Computed values

ScMg4Pd5 (P4/mmm) was studied in DFT (r2SCAN), where its optical dielectric constant (real part, 633 nm) equals -9.3 and its imaginary permittivity ε″ at 633 nm equals 11. Within DFT (r2SCAN), Hf3Cu4Sn2 (P-62m) is found to have an optical dielectric constant (real part, 633 nm) of 5.7 and an imaginary permittivity ε″ at 633 nm of 25. BaCuBi2 (Cmcm) was studied in r2SCAN+rVV10, where its optical dielectric constant (real part, 633 nm) equals 2.2 and its imaginary permittivity ε″ at 633 nm equals 12. Within DFT (r2SCAN), Mg3Cu2Al7 (R-3m) is found to have an optical dielectric constant (real part, 633 nm) of -30 and an imaginary permittivity ε″ at 633 nm of 34. TaIr2Pd (P4/mmm) was studied in DFT (r2SCAN), where its optical dielectric constant (real part, 633 nm) equals 24 and its imaginary permittivity ε″ at 633 nm equals 30. La2Rh4IrB4 (Fmmm) was studied in DFT (r2SCAN), where its optical dielectric constant (real part, 633 nm) equals 2.0 and its imaginary permittivity ε″ at 633 nm equals 21. Within DFT (r2SCAN), Ni8GaGe2 (C2/m) is found to have an optical dielectric constant (real part, 633 nm) of -6.9 and an imaginary permittivity ε″ at 633 nm of 16. Ta3VIr4 (P2/m) was studied in DFT (r2SCAN), where its optical dielectric constant (real part, 633 nm) equals 12 and its imaginary permittivity ε″ at 633 nm equals 21. Ta6NbW2 (C2/m) was studied in DFT (r2SCAN), where its optical dielectric constant (real part, 633 nm) equals -0.54 and its imaginary permittivity ε″ at 633 nm equals 16. URh6In (P4/mmm) was studied in DFT (r2SCAN), where its optical dielectric constant (real part, 633 nm) equals -1.7 and its imaginary permittivity ε″ at 633 nm equals 32. Y3Cu4Zn2 (C2/m) was studied in DFT (r2SCAN), where its optical dielectric constant (real part, 633 nm) equals -14 and its imaginary permittivity ε″ at 633 nm equals 8.3. PdAu3In (Cmcm) was studied in DFT (r2SCAN), where its optical dielectric constant (real part, 633 nm) equals -10 and its imaginary permittivity ε″ at 633 nm equals 9.5. Within DFT (r2SCAN), Sr2Al2Ge2P (C2/m) is found to have an optical dielectric constant (real part, 633 nm) of 9.0 and an imaginary permittivity ε″ at 633 nm of 9.9. Within DFT (r2SCAN), Mg5In4Bi (P4/mmm) is found to have an optical dielectric constant (real part, 633 nm) of -21 and an imaginary permittivity ε″ at 633 nm of 16. MoRh3Zn2 (P4/mmm) was studied in DFT (r2SCAN), where its optical dielectric constant (real part, 633 nm) equals -4.5 and its imaginary permittivity ε″ at 633 nm equals 28. Ca2PtAu2 (C2/m) was studied in DFT (r2SCAN), where its optical dielectric constant (real part, 633 nm) equals 1.5 and its imaginary permittivity ε″ at 633 nm equals 14. Within DFT (r2SCAN), CaLa2Ag2Al7 (R-3m) is found to have an optical dielectric constant (real part, 633 nm) of -4.3 and an imaginary permittivity ε″ at 633 nm of 29. Within DFT (r2SCAN), FePt2Cu (R-3m) is found to have an optical dielectric constant (real part, 633 nm) of -11 and an imaginary permittivity ε″ at 633 nm of 19. Within DFT (r2SCAN), SrPdSn (C2/m) is found to have an optical dielectric constant (real part, 633 nm) of -5.1 and an imaginary permittivity ε″ at 633 nm of 12. Within DFT (r2SCAN), PrRu4P12 (Im-3) is found to have an optical dielectric constant (real part, 633 nm) of 21 and an imaginary permittivity ε″ at 633 nm of 11. BaMgZn2Ga2 (P-3m1) was studied in DFT (r2SCAN), where its optical dielectric constant (real part, 633 nm) equals 6.0 and its imaginary permittivity ε″ at 633 nm equals 29. Within DFT (r2SCAN), NbRhAs (Pnma) is found to have an optical dielectric constant (real part, 633 nm) of 8.4 and an imaginary permittivity ε″ at 633 nm of 26. Within DFT (r2SCAN), uranium borocarbide (Cmcm) is found to have an optical dielectric constant (real part, 633 nm) of -0.63 and an imaginary permittivity ε″ at 633 nm of 22. TiPd5Au2 (I4/mmm) was studied in DFT (r2SCAN), where its optical dielectric constant (real part, 633 nm) equals -15 and its imaginary permittivity ε″ at 633 nm equals 36. Sr3Ni2In3 (C2/m) was studied in DFT (r2SCAN), where its optical dielectric constant (real part, 633 nm) equals -4.5 and its imaginary permittivity ε″ at 633 nm equals 12. CaAg2Zn3 (P6/mmm) was studied in DFT (r2SCAN), where its optical dielectric constant (real part, 633 nm) equals -13 and its imaginary permittivity ε″ at 633 nm equals 8.1. Ta3WTe2S6 (Imm2) was studied in r2SCAN+rVV10, where its optical dielectric constant (real part, 633 nm) equals 9.5 and its imaginary permittivity ε″ at 633 nm equals 3.5. BaInSb (Pnma) was studied in r2SCAN+rVV10, where its optical dielectric constant (real part, 633 nm) equals 13 and its imaginary permittivity ε″ at 633 nm equals 17. Within DFT (r2SCAN), Y3Ag4Ge2Si2 (Immm) is found to have an optical dielectric constant (real part, 633 nm) of 9.0 and an imaginary permittivity ε″ at 633 nm of 18. ZrV2Al4 (I4/mmm) was studied in DFT (r2SCAN), where its optical dielectric constant (real part, 633 nm) equals 8.0 and its imaginary permittivity ε″ at 633 nm equals 23. Y8CTe4S3 (R-3m) was studied in DFT (r2SCAN), where its optical dielectric constant (real part, 633 nm) equals 4.3 and its imaginary permittivity ε″ at 633 nm equals 8.8. Within DFT (r2SCAN), Ba5Au2Zn5 (C2/m) is found to have an optical dielectric constant (real part, 633 nm) of -6.4 and an imaginary permittivity ε″ at 633 nm of 12.